First-principles data

rev-vdW-DF2 gives cyclo[CCH2CHCHCCH2CHCH]* on Rh(100) a minimum bond length from adsorbed-species carbon to surface rhodium of 2.01 Å and a max. C-C bond length (adsorbate) of 1.53 Å.